DFT results

| formula | case | method | remark | +1/0 CTL relative to the GaAs VBM [eV] | 0/-1 CTL relative to the GaAs VBM [eV] |
|---|---|---|---|---|---|
| dangling bond on a Ga atom back-bonded to two As and one O, near the interface between Al2O3 and GaAs(001) terminated by Ga | 0.7 Å into GaAs from interface 1 (cation-terminated top (001) face of GaAs, in contact with Al2O3) | hybrid DFT (HSE06) | one site in one model; a metastable level; this method failed its lab check on Si and SiC | 1.15 | 1.12 |
| near-interface Ga dangling bond backed by three As, HfO2 on GaAs(110) | GaAs side of interface 2, the lower (110) face of GaAs against HfO2, 0.9 Å in | TASK | one site in one model; the same calculation in HSE06 failed its lab check on Si and SiC | 0.96 | 1.18 |